First-principles data

| crystal | symmetry | system | functional | remark | result |
|---|---|---|---|---|---|
| GaAs | F-43m | N_As at the Ga-core Lomer edge dislocation, Burgers vector 1/2⟨110⟩, line along ⟨110⟩, glide plane (001), core structure: 5/7 ring, one defect per 16.0 Å of line | r²SCAN | this method missed its lab check in Si; the crystal between the cell's cores is strongly sheared | binding energy to the dislocation (positive if they attract, Fermi level 0.24 eV above the valence band) 1.12 eV; binding energy to the dislocation (positive if they attract, Fermi level 0.37 eV above the valence band) 1.12 eV |
| amorphous In-Zn oxide (In:Zn = 1:3) | - | Zn atom (bonded to 4 O at 2.00 to 2.08 Å), defect-free, quenched sample 5 | HSE06 on r2SCAN geometries | such values missed their lab check; a learned potential made the glass | quadrupole coupling C_Q of ⁶⁷Zn 13.3 MHz |
| AlCl3I adsorbed on Al/Cu-terminated θ-CuAl2(101) | - | - | rev-vdW-DF2 | some starts fell apart, so it may be short-lived | net Bader charge on the adsorbate -1.13 e; work function change on adsorption (one adsorbate per 1.41 nm²) 0.54 eV; highest harmonic wavenumber of the adsorbate 501 cm-1 |
| the reaction SiH3N(CH3)2* → N(CH3)2* + SiH3* on Si-terminated CoSi2(111) precovered with 3.4 acac per nm² | - | 1.49 nm² cell, acac: acetylacetonate | harmonic transition-state theory on optB88-vdW//rev-vdW-DF2 | the same calculation in rev-vdW-DF2 missed its lab check on clean surfaces' barriers; the surface itself rearranges; the layer rearranges into a lower form than its reference; an adsorbed state may be short-lived; it may split as it lands; the layer has a lower arrangement that the search missed; counts from the reactant's rearranged layer; the top may be too high, as its layer is in a higher form than the reactant's; may be too fast, as any rise to the separated fragments isn't counted | log10 of the forward rate constant in s⁻¹ (200 °C) -9.0; log10 of the forward rate constant in s⁻¹ (300 °C) -5.9; log10 of the forward rate constant in s⁻¹ (400 °C) -3.6 |
| clean Sc2O3(111) slab with the bixbyite structure | - | ligand transfer O* + Hacac → O-H* + acac*, which hands acac to a top Sc atom (originally bonded to 5 O), simulation cell with a 1.67 nm² cross-section parallel to the surface | HSE06-D3(BJ)//r2SCAN+rVV10 | not checked against measurements; a lower path may exist | activation barrier (from the adsorbed state) 0.15 eV; transition-state energy (relative to the separated reactants) -1.47 eV; reverse barrier 0.88 eV; overall barrier (largest rise from any state to a later one) 0.15 eV |
| Si(100)-(2×1), with one F on each dimer atom | - | one impact of a neutral 50 eV Ar atom, incident at 55° from the normal, on a line that passes 1.84 Å from F 1.5 Å above the top and 1.23 Å from F 1.5 Å above the top, slab at 0 K, depths below the host's highest atom, negative above it | r2SCAN molecular dynamics | one trajectory, not a mean | kinetic energy of the projectile (at 0.8 fs) 50.02 eV; kinetic energy of the projectile (at 5 fs) 50.00 eV; kinetic energy of the projectile (at 9.2 fs) 49.90 eV; kinetic energy of the projectile (at 13.4 fs) 49.45 eV; kinetic energy of the projectile (at 17.6 fs) 48.26 eV; kinetic energy of the projectile (at 21.9 fs) 47.45 eV |
| monoclinic HfO2(001)/amorphous SiO2 stack | - | Si atom (bonded to 3 O at 1.62 to 1.63 Å and 1 Si at 2.60 Å; 1.3 Å from the defect's centre; 3.5 Å into the amorphous SiO2 from the interface) at an O vacancy (charge 0; 3.4 Å into the amorphous SiO2 from the interface) in a stack | HSE06 ΔSCF | atoms' shifts narrowly missed their lab check; one small model of the interface; the frozen core made Si's shifts 12% too large in test molecules | core-level Si 2p binding-energy shift (relative to the same atom without the defect) -0.62 eV |
| reaction of TaI5 with HBr to form TaBrI4 and HI in the gas phase | - | - | ωB97M-V//ωB97X-D3(BJ) | - | Eckart tunneling factor at the highest transition state (100 °C) 1.2; Eckart tunneling factor at the highest transition state (200 °C) 1.1; Eckart tunneling factor at the highest transition state (300 °C) 1.1; Eckart tunneling factor at the highest transition state (400 °C) 1.1 |
| InGaZnO4 | P2/m | pair made of Al on the Zn site and Li on the Zn site, Ga and Zn ordered in rows, charge +1, spin 1/2, about C1 symmetry, nucleus: Al with 5 O at 1.80 to 2.09 Å, part of the defect, 4.14 Å from the atom with the most spin | PBEsol on HSE06 geometries | - | quadrupole coupling eQVzz/h of ²⁷Al 3.97 MHz; net spin on the atom (in its Voronoi cell) 0.000 electrons |
| SiH3N(CH3)2* → SiH2N(CH3)2* + H* on the Si-terminated NiSi2(111) surface with 7.8 CO/nm² preadsorbed | - | 1.15 nm² of surface per periodic cell | RPBE//rev-vdW-DF2 | the surface itself rearranges; an adsorbed state may be short-lived; the layer has a lower arrangement that the search missed; the layer is metastable; the reactant is unbound in this method, so this means little | activation barrier from the adsorbed reactant 1.04 eV |
| gaseous SnCl2(NMe2) | - | name: dichloro(dimethylamido)tin | G0W0@ωB97X-D3(BJ)//ωB97X-D3(BJ) | not checked against measurements | binding energy of occupied level 7 (counted from the highest, with levels of like energy grouped) 11.7 eV; binding energy of occupied level 8 (counted from the highest, with levels of like energy grouped) 11.9 eV; binding energy of occupied level 9 (counted from the highest, with levels of like energy grouped) 12.2 eV; binding energy of occupied level 10 (counted from the highest, with levels of like energy grouped) 12.6 eV; binding energy of occupied level 11 (counted from the highest, with levels of like energy grouped) 14.7 eV; binding energy of occupied level 12 (counted from the highest, with levels of like energy grouped) 15.0 eV |
| the reaction Mo(C6H6)2* → Mo(C6H6)* + C6H6* on Mo(321) precovered with 6.6 CO per nm² | - | 1.67 nm² cell | harmonic transition-state theory on r2SCAN+rVV10//rev-vdW-DF2 | the same calculation in rev-vdW-DF2 missed its lab check on clean surfaces' barriers; the saddle has no imaginary mode on a rigid slab; a lower path may have been missed; may be too fast, as any rise to the separated fragments isn't counted | log10 of the reaction probability per collision from the gas (300 °C, if the layer doesn't block it) 0.0 |
| (10-14)-oriented MnCl2 surface | - | reaction Mn* + Cl* + H2O(g) → Mn(OH)* + HCl(g) at a top Mn atom (originally bonded to 5 Cl), simulation cell with a 1.58 nm² cross-section parallel to the surface | HSE06-D3(BJ)//r2SCAN+rVV10 | not checked against measurements | reaction energy of the ligand's uptake 0.46 eV |
| layered hexagonal (held flat) AlN with In on 8.33% of the cation sites and Lu on 8.33% of the cation sites | - | stress-free, one quasi-random Al40In4Lu4N48 cell | GGA-PBEsol | not checked against measurements | energy relative to the wurtzite phase 216.3 meV per formula unit |
| MgAl2O4 spinel | Fd-3m | Ru on Mg's site | HSE | less sure for a partly filled d or f shell; the carriers may be the host's own; a charge may not be stable; the host's gap may be too narrow | transition level above valence band (+3/+2) 0.50 eV; transition level below conduction band (+3/+2) 6.68 eV |
| AlH3Br(ads) → AlH3(ads) + Br(ads) on Al-terminated D023-ZrAl3(110) | - | - | optB88-vdW//rev-vdW-DF2 | the same calculation in rev-vdW-DF2 missed its lab check | activation barrier from the adsorbed reactant 0.10 eV |